Calculated properties

1. trigonal As5In8P3 (P3m1), neutral V_As (site 4 of 5), 48-atom cell, from the pure elements: SevenNet-0 (machine-learned potential) formation energy 1.54 eV
2. trigonal BGaP2 (P3m1): evGW0@r2SCAN computed widest gap near the Fermi level 0.974 eV, computed gap between filled and empty levels 0.974 eV
3. Ta2WMoSe8 (P-6m2): r2SCAN+D3(BJ) density of states within about 0.4 eV of the Fermi level 0.353 states/eV per atom
4. tetragonal Rh4Sc (I4/m): DFT-r2SCAN computed band gap 0.00 eV
5. rhombohedral Mg3MoO6 (R-3), neutral H_i, 40-atom cell: DFT-r2SCAN net spin moment of the cell 1 μB
6. monoclinic Hf3O8Zr (Pm), neutral Zr_Hf (site 3 of 3), 48-atom cell, from the pure elements: DFT (LDA) (remark: doubtful: it includes the strain energy of another functional's geometry) formation energy 0.23 eV
7. orthorhombic BiGaHfNi2Ti (Fdd2): DFT-PBEsol mean electron effective mass 0.62 m_e
8. monoclinic Ba2CI2N2 (C2/m), (010) surface, 9.5 Å film: vdW-DF2 computed smallest direct gap 2.737 eV
9. orthorhombic GaInSb2 (Pmc21), (110) surface, 15.4 Å film: DFT-HSE06 (remark: doubtful: it includes the strain energy of another functional's geometry) surface energy 0.38 J/m2
10. Ti5Al2C3 (R-3m), Sb substituting for Ti (site 3 of 3), 1 in 20: DFT-HSE06 density of states within about 0.4 eV of the Fermi level 0.269 states/eV per atom
11. trigonal Ag4Ge2Sc3 (P31m), neutral V_Ge, 27-atom cell, from the pure elements: PET-OMat-S (machine-learned potential) formation energy 2.03 eV
12. Ti6RuFe, (100) film, about 11 Å thick ({110} on the underlying tetragonal axes): HISS work function 4.24 eV